Simulation summary

formula	symmetry	method	result
CdSnSbP	Cc	the study of doping limits (r²SCAN+rVV10, against HSE06's band edges)	n-type doping limit below the CBM -0.28 eV; VBM-referenced Fermi energy at the hole-doping limit -0.08 eV
InGa2S4	P1	the study of doping limits (r²SCAN+rVV10, against HSE06's band edges)	n-type doping limit below the CBM 1.05 eV
Cs2SiP2	Ibam	the study of doping limits (r²SCAN, against HSE06's band edges)	n-type doping limit below the CBM 0.00 eV
Ac4O3I4	Pmm2	the study of doping limits (r²SCAN+rVV10, against HSE06's band edges)	n-type doping limit below the CBM -0.41 eV
LuIn3O6	P1	the study of doping limits (r²SCAN, against HSE06's band edges)	n-type doping limit below the CBM -1.24 eV; VBM-referenced Fermi energy at the hole-doping limit 0.97 eV
CrVO4-type thallium(III) phosphate	-	the study of doping limits (r²SCAN+rVV10, against HSE06's band edges)	n-type doping limit below the CBM -0.75 eV
ordered MgSn0.5Si0.5P2	I-4	the study of doping limits (r²SCAN, against HSE06's band edges)	n-type doping limit below the CBM 0.29 eV; VBM-referenced Fermi energy at the hole-doping limit 0.76 eV
KGaS2 (potassium thiogallate)	I-42d	the study of doping limits (r²SCAN, against HSE06's band edges)	n-type doping limit below the CBM 0.74 eV
HgCd2Se3	Cc	the study of doping limits (r²SCAN+rVV10, against HSE06's band edges)	n-type doping limit below the CBM -0.62 eV; VBM-referenced Fermi energy at the hole-doping limit -0.06 eV
Y4Si2O7S3	I41/amd	the study of doping limits (r²SCAN, against HSE06's band edges)	n-type doping limit below the CBM 0.77 eV; VBM-referenced Fermi energy at the hole-doping limit 0.73 eV
K4SnSe4	P-43n	the study of doping limits (r²SCAN+rVV10, against HSE06's band edges)	n-type doping limit below the CBM -0.05 eV
Rb3VSe4	Pnma	the study of doping limits (r²SCAN+rVV10, against HSE06's band edges)	n-type doping limit below the CBM -0.59 eV